How well do first-principles methods describe CrB-type ScSi (Cmcm)?

Band gap
- calculated, WC: 0.00 eV
- calculated, TPSS: 0.00 eV
- calculated, vdW-DF3-opt1: 0.00 eV
- calculated, SCAN: 0.00 eV
- calculated, GAM: 0.00 eV
- calculated, DFT (PBEsol): 0.00 eV
- calculated, revTPSS: 0.00 eV
- calculated, DFT-LDA: 0.00 eV
- calculated, LDA (VWN): 0.00 eV
- calculated, DFT (PBE): 0.00 eV
- calculated, rSCAN: 0.00 eV
- calculated, r2SCAN meta-GGA: 0.00 eV
- calculated, mBEEF: 0.00 eV
- calculated, HSE06 hybrid DFT: 0.00 eV
- expt.: 0 eV (metallic, no gap)

Density
- calculated, r2SCAN meta-GGA: 3.35 g/cm³
- calculated, DFT (PBE): 3.34 g/cm³
- calculated, DFT (PBEsol): 3.439 g/cm³
- calculated, derived from the RPA on the volume (on r²SCAN's orbitals): 3.37 g/cm³
- calculated, r²SCAN+rVV10: 3.37 g/cm³
- calculated, revTPSS: 3.41 g/cm³
- expt.: 3.36 g/cm³ (CrB type)

Resistivity at 300 K
- calculated, r2SCAN meta-GGA: 17.92 μΩ cm
- calculated, phonons alone in r²SCAN, at 300 K: 17.71 μΩ cm
- calculated, DFT (PBEsol): 17.15 μΩ cm
- expt.: 30 μΩ cm (293 K)